First-principles data

Compound	Case	Method	Remark	Initial-state adsorption energy Ead (negative for binding) [eV]	Energy of reaction (infinitely separated reactants to product) [eV]	Energy change on forming the product from the separated reactants at the most favourable site identified [eV]
α-cristobalite SiO2(101) with 4.9 single silanols per nm²	etch step (*NH)(*O)2SiF + HCl(g) → (*NH)(*O)SiClF + *OH (HCl breaking the Si-O back bond; NH in place of one of the site's O neighbours), 1.63 nm² cell	rev-vdW-DF2//r²SCAN+rVV10	not checked against measurements	-0.33	0.81	0.13